Simulation summary

In1 Pt2 Ti1 in P4/mmm | PET-MAD-S 1.6 (machine-learned potential) | E_form: -0.79 eV per atom
Ca1 Pd1 Si1 in P4/nmm | DFT (PBEsol) | E_form: -0.73 eV per atom